Simulation summary

formula  space group  method  modulus of elasticity in shear [GPa]  Young's modulus E [GPa]
orthorhombic Ti$_5$Rh$_6$Cu  Immm  r2SCAN  65  176
orthorhombic GdAg$_3$  Pmmn  r2SCAN  21  58
orthorhombic Na$_4$(AsO$_4$)(OH)  Pnma  r2SCAN+rVV10  31  78
monoclinic La$_2$N$_2$S  C2/c  r2SCAN+rVV10  57  143
rhombohedral BaZn(CO$_3$)$_2$  R$\bar{3}$  r2SCAN  27  72
monoclinic NaGaP  C2/m  PBEsol  20  51
rhombohedral Bi$_3$SbTe$_6$  R3m  r2SCAN  14  34
tetragonal HfNiAu  I4mm  r2SCAN  64  171